Computed values

Task: estimate the r²SCAN+U and HSE06 result for tetragonal CrGaCoO4 (space group #91).
Answer: static relative permittivity 10

Task: estimate the r²SCAN+U and HSE06 result for trigonal Ta2Co4O9 (space group #165).
Answer: static relative permittivity 16

Q: What does r2SCAN give for monoclinic Al3YO6 (space group #15)?
A: The static relative permittivity is 11.

Task: estimate the r²SCAN and r²SCAN+rVV10 result for orthorhombic barium copper tin selenide (BaCu2SnSe4) (space group #40).
Answer: static relative permittivity 12

Task: estimate the r²SCAN and r²SCAN+rVV10 result for orthorhombic ZnMgTe2 (space group #26).
Answer: static relative permittivity 9

Q: What does r2SCAN give for cubic Na2MoO6Se (space group #198)?
A: The static relative permittivity is 9.

Q: What does r²SCAN and r²SCAN+rVV10 give for Au2SbS2 (space group C2/m)?
A: The static relative permittivity is 12.

Q: What does r2SCAN give for trigonal TaSrSbO6 (space group #163)?
A: The static relative permittivity is 12.

Task: estimate the r2SCAN result for orthorhombic AlScZnS4 (space group #74).
Answer: static relative permittivity 13

Task: estimate the r2SCAN result for orthorhombic K2InCl5·H2O (space group #62) (remark: has imaginary modes).
Answer: static relative permittivity 7

Task: estimate the r²SCAN+rVV10 and HSE06 result for triclinic Fe2Rb4S5 (space group #2).
Answer: static relative permittivity 8

Q: What does r²SCAN+U and HSE06 give for triclinic V2Sc2O7 (space group #2)?
A: The static relative permittivity is 21.